Computed values

Q: What does r²SCAN give for Ca$_2$(AsO$_4$)Cl (space group Pbcm)?
A: The rms vibrational amplitude of calcium along a single axis at T = 298 K is 0.090 angstrom, the rms vibrational amplitude of arsenic along a single axis at T = 298 K is 0.070 angstrom, the rms vibrational amplitude of oxygen along a single axis at T = 298 K is 0.097 angstrom and the rms vibrational amplitude of chlorine along a single axis at T = 298 K is 0.122 angstrom.

Q: What does r²SCAN and r²SCAN+rVV10 give for GeO (space group Pca2$_1$)?
A: The n$_a$ is 2.265, the refractive index for polarisation parallel to the b-axis is 2.254 and the n (E ∥ c) is 2.274.
In the lab, GeO (amorphous) shows a refractive index of 1.78.